First-principles data

We ran r2SCAN meta-GGA on N 1s in HfTi7N8 (space group Fm-3m) (reference: TiN, in space group 225) and found that its binding energy with respect to EF is 397.25 eV, its XPS chemical shift is 0.08 eV, its core-level shift excluding final-state screening is 0.03 eV and its final-state screening contribution to the chemical shift is 0.05 eV.
We ran HSE06 + SOC on hole-type charge carriers in lithium hexatitanate (space group C2/m) (remark: The holes are so heavy that they may hop rather than move in bands, which the calculation assumes) and found that its Seebeck coefficient (1e+18 cm⁻³ doping, 300 K) is 772 uV/K, its Seebeck coefficient (1e+19 cm⁻³ doping, 300 K) is 574 uV/K, its Seebeck coefficient (1e+20 cm⁻³ doping, 300 K) is 375 uV/K and its Seebeck coefficient (1e+21 cm⁻³ doping, 300 K) is 178 uV/K.
When SrGa2P2 (space group R-3m) is calculated with HSE06 + SOC, the Seebeck coefficient at zero doping and T = 300 K is 274 uV/K, the Seebeck coefficient at zero doping and T = 600 K is 92 uV/K and the Seebeck coefficient at zero doping and T = 900 K is 38 uV/K.
We ran r2SCAN meta-GGA on D022 niobium trialuminide (T/K = 600) and found that its frequency below which phonons contribute 50% of κL is 171 cm^-1 and its frequency below which phonons contribute 90% of κL is 286 cm^-1.
We ran r2SCAN+rVV10 on NH4In(HPO3)2 (space group P63mc) (remark: has imaginary modes) and found that its frequency of the most unstable phonon mode is -339 cm^-1, its highest phonon frequency ω_max is 3471 cm^-1 and its highest Γ-point LO phonon wavenumber is 3471 cm^-1.
We ran r2SCAN meta-GGA on LaMgON (space group Pca21) and found that its highest linear electro-optical (Pockels) coefficient is 4.56 pm/V, its maximum electro-optic figure of merit n³r is 59.4 pm/V and its maximum electro-optic figure of merit n³r/ε (ε along the field) is 2.39 pm/V.
We ran r2SCAN meta-GGA on La4FeOS6 (space group Cm) (at 300 K) and found that its frequency below which phonons contribute 50% of κL is 32 cm^-1 and its frequency below which phonons contribute 90% of κL is 134 cm^-1.
We ran r2SCAN+U and PBEsol+U on In3VO6 (space group R-3) and found that its position of the strongest infrared absorption band is 399 cm^-1, its absolute infrared intensity of the most intense band is 1760 km/mol, its total infrared absorption intensity is 7390 km/mol and its maximum polar-mode LO frequency ωLO is 636 cm^-1.